When Pd₅CoSi₂Ge (space group Amm2, orthorhombic) (-3% uniaxial strain along [100]) is calculated with DFT-LDA, the density of states within about 0.2 eV of the Fermi level is 0.454 states/eV per atom.